compound	case	method	remark	mean high-frequency relative permittivity	directionally averaged long-wavelength refractive index	lab value
zinc blende CdS	+0.8% uniaxial strain along [111]	GGA-PBEsol	doubtful	6.436	2.537	unstrained CdS (hawleyite, F-43m): refractive index 2.5 (at 589 nm); unstrained CdS (zincblende, F-43m): electronic permittivity 5.27